When Zn3Mo2O9 (P21/m) is calculated with derived from HSE06, and from the study of self-trapping (r²SCAN, with the carrier's self-interaction removed), with any spin-orbit correction, the calculated energy gap, corrected for any spin-orbit coupling, minus the depth of the self-trapped hole (STH) state measured from the VBM is 3.57 eV.